Compound	Symmetry	Case	Functional	Remark	Result
Cu3AgCl4	I-42m	+1.6% biaxial strain in the (001) plane, other dimensions held	DFT-LDA	-	lowest optical phonon frequency at Γ (imaginary shown as negative) 27.56 cm^-1
Ba$_2$ZrPtO$_6$	Fm$\bar{3}$m, cubic	-	r2SCAN-L	doubtful	direction-averaged hole mass m$_h$ (harmonic mean) 2.033 mₑ
Na$_3$AuO	Pm$\bar{3}$m, cubic	-	WC	-	conduction-band effective mass 0.24 mₑ
CaS2	C2/c	-	DFT-LDA	-	direction-averaged hole mass m$_h$ (harmonic mean) 0.966 mₑ
Ta$_3$In	P4/mmm, tetragonal	(100) plane strained biaxially by +1.2%	GGA-PBEsol	-	mean density of states in a window of roughly ±0.2 eV centred on E$_F$ 0.560 states/eV per atom; average v$_F$ 3.611 10⁵ m/s; elastic strain energy 3.547 meV per atom; half-trace of the in-plane stress tensor (compression negative) 2.632 GPa
Mg$_4$SnGeO$_8$	F$\bar{4}$3m, cubic	-	r²SCAN	-	E$_f$ -2.51 eV per atom
BaFeSeO6	P312, #149	-	r2SCAN+rVV10	-	largest local magnetic moment (spin contribution) 1.703 Bohr magnetons
omega-phase titanium	-	+0.75% [0001] uniaxial strain	DFT-LDA	-	lowest optical phonon frequency at Γ (imaginary shown as negative) 128.1 cm^-1
InGaAl2Sb4	C2/m	-	r²SCAN	-	mean density of states in a window of roughly ±0.4 eV centred on E$_F$ 0.513 states/eV per atom; VRH shear modulus G 19.11 GPa; Hill-averaged Young's modulus 51.86 GPa; highest zone-center phonon frequency of the computed cell 206.4 cm^-1; Voigt-Reuss-Hill Poisson ratio ν$_{VRH}$ 0.357; polycrystalline longitudinal sound velocity 3.758 km s⁻¹
CsK3AuCl3	Pm-3m	-	MACE-MPA-0 (machine-learned potential)	-	VRH shear modulus G 6.40 GPa; Hill-averaged Young's modulus 17.04 GPa; C$_{11}$ 34.01 GPa; C$_{12}$ 8.22 GPa; C$_{44}$ 3.84 GPa; highest zone-center phonon frequency of the computed cell 155.2 cm^-1
Zr$_4$SnC$_2$Sb	P$\bar{6}$m2, hexagonal	-	DFT-LDA	-	volume 17.3 Å³/atom
TaCoNi$_2$	Fmmm, orthorhombic	-	HSE	-	calculated bandgap 0.00 eV
Pb3S2Br2	C2/m	-	DFT-LDA	-	volume 29.5 Å³/atom
SrAg$_2$Te$_2$	P$\bar{3}$m1, trigonal	-	DFT-LDA	-	calculated bandgap 0.63 eV
CaCd$_2$Zn$_2$Te$_5$	R3m, rhombohedral	+0.75% [0001] uniaxial strain	r2SCAN+rVV10	-	elastic strain energy 0.355 meV per atom; axial stress under uniaxial loading (tensile positive) 0.455 GPa
Si$_3$C$_2$	Cm, monoclinic	(001) plane strained biaxially by -0.8%	GFN1-xTB (tight binding)	-	volume 12.8 Å³/atom
Li$_4$CuBr$_5$	R3m, rhombohedral	-	r²SCAN	-	lattice parameter a 4.098 Å; c 50.26 Å; crystallographic density D$_x$ 3.345 g cm⁻³; mean nearest-neighbour distance 2.502 Å
Hf$_3$ZrN$_3$	R3m, rhombohedral	-	SevenNet-0 (machine-learned potential)	-	VRH shear modulus G 57.06 GPa; Hill-averaged Young's modulus 155.5 GPa; C$_{11}$ 276.0 GPa; C$_{12}$ 144.7 GPa; C$_{13}$ 149.2 GPa; C$_{33}$ 260.1 GPa
Hf$_2$Al	P6$_3$/mmc, hexagonal	-	SevenNet-l3i5 (machine-learned potential)	-	volume 19.9 Å³/atom
RbCsI$_2$O$_6$	Pm, monoclinic	-	DFT-LDA	-	volume 17.6 Å³/atom
Ba$_4$PbO$_5$	I4, tetragonal	(001) plane strained biaxially by +2%	evGW0@r2SCAN	-	calculated smallest direct gap 3.754 eV
YAgSeS	P3m1	+1% biaxial strain in the (0001) plane	r²SCAN	-	lattice parameter a 4.145 Å; c 20.21 Å; crystallographic density D$_x$ 5.101 g cm⁻³; mean nearest-neighbour distance 2.640 Å; minimum first-shell coordination distance d$_{min}$ of Se 2.575 Å; longest Se bond length in the first coordination shell 2.914 Å
Ag$_3$Co	I4/mmm, tetragonal	-	LDA (VWN)	not the ground state	net spin moment 0.41 μ_B/atom
Ca$_3$In$_2$Sn	Cmmm, orthorhombic	-	BEEF-vdW	-	volume 29.6 Å³/atom